compound; system; functional; remark; mean partial charge from Bader analysis on the germanium attached to it before momentum transfer [e]
Br/Ge(100) at a coverage of 6.3 nm⁻² (substrate initially bare with p(2×2) buckled dimers); recoil ejection of Br from the surface, Br recoil perpendicular to and away from the surface, outermost site, 1 Br–Ge surface bond, cell area 1.28 nm², 0 K; r2SCAN; Bader's method divides the host's own bonds unreliably; 0.39